First-principles data

[LDA (VWN)] boron monoselenide (P3̄m1) (remark: doubtful: it includes the strain energy of another functional's geometry): structural energy difference relative to the R3̄m form = 3.69 meV per atom